DFT results

Q: What does r²SCAN+rVV10 give for LuSbO3 (#62)?
A: The volume per atom is 14 Å³ per atom.

Q: What does DFT-PBE give for YRhGe2 (Immm)?
A: The volume per atom is 19 Å³ per atom.